Calculated properties

crystal  case  theory  remark  core-level Ge 3d5/2 binding energy (from the vacuum level of the adsorbate-free surface, calibrated to one measured line) [eV]  core-level Ge 3d5/2 binding-energy shift (relative to the substrate's own line) [eV]  initial-state part of the Ge 3d5/2 shift (relative to the substrate's own line) [eV]  final-state (screening) part of the Ge 3d5/2 shift (relative to the substrate's own line) [eV]
bare Ge(100) slab with p(2×2) dimer buckling  surface Ge atom (bonded to 3 Ge, and to F of the adsorbate; 0.7 Å below the adsorbate-free surface's top heavy atom) beside intact adsorbed WF6, areal coverage of 0.78 per square nanometer  r2SCAN ΔSCF on r2SCAN+rVV10 geometries  its lab check passed, but had no case like this; partly dissociated, with a bond stretched by over 18%; a 3p hole stands in for the 3d one  34.27  0.47  0.31  0.16